Crystal  Case  Functional  Remark  XPS chemical shift ΔEb of the Ga 2p level relative to its mean in the defect-free film [eV]
a-GaZnO (Ga:Zn = 5:1)  Ga atom (with a share of the trapped electrons; neighbours O at 1.87, 1.88 and 1.91 Å; nearest metal Ga at 2.43 Å; 2.99 Å from the defect) at interstitial H (charge -1; as a hydroxyl; nearest metals Ga at 2.4 Å, Ga at 2.5 Å, Ga at 2.8 Å, Ga at 3.0 Å and Ga at 3.2 Å)  HSE06 ΔSCF on r²SCAN geometries  not checked against measurements; a learned potential made the glass; metals trap two of the electrons; includes a lasting rearrangement of the glass; without the cell's charged background, about 0.2 eV higher per unit of positive charge  -1.18